Simulation summary

At the learned potential, on a structure that it relaxed and DFT didn't level, RhTi2Te4(101) (C2/m) (slab: large) shows a H adsorption energy from a machine-learned potential (geometry optimized with that potential, not DFT) of 0.42 eV, an OH adsorption energy from a machine learning potential (structure relaxed with that potential, not DFT) of -0.77 eV and an adsorption energy difference (H minus OH) from a machine-learning interatomic potential at its own optimized geometry without DFT reoptimization of 1.18 eV.

According to r2SCAN, K3Na9BiNb3O16 (R3m) has a net spin moment of 0.00 Bohr magnetons per atom.

According to r2SCAN, BaSr2VO5 (I4/mcm) has a formation energy from the elements of -3.00 eV per atom.

At the r2SCAN level, ScGaO3(10-11) (P63/mmc) shows a specific surface energy of 1.50 J m⁻².

According to HSE06, Ca2LaMoO5N (Cmc21) has a calculated band-gap energy of 4.38 eV.

According to r2SCAN, Nd2YTaN4 (C2/c) has a ρ_calc of 8.94 g/cm^3 and a DOS at EF of 0.235 per eV per atom.

According to r2SCAN+rVV10, CsLa2Te3(0001) (P63/mmc) has a specific surface energy of 0.44 J m⁻².

According to HSE06, NaBaHfSbO6 (P4/nmm) has a net spin moment of 0.00 Bohr magnetons per atom.

According to r2SCAN, Dy5Lu3Ir2Ga2 (F-43m) (remark: 4f levels left out) has a calculated band-gap energy of 0.00 eV.

At the r2SCAN+rVV10 level, Cu2NS4(010) (Pca21) (remark: perhaps lowered by a distortion) shows a specific surface energy of 0.11 J m⁻².

At the r2SCAN+U ΔSCF, scaled to measurement level, ordered Ba0.5Ca0.5Si2O5 (P4/ncc) (remark: in a strongly distorted host) shows an E_abs(Ce³⁺, lowest 4f→5d) of 3.56 eV.

According to r2SCAN+D4, LiC32O4N2H33(001) (P1) has a specific surface energy of 0.19 J m⁻².